Computed values

Mg5NiAu4 (P4/mmm) / DFT (r2SCAN) / optical dielectric constant (real part, 633 nm): -24 / ε2 at 633 nm: 17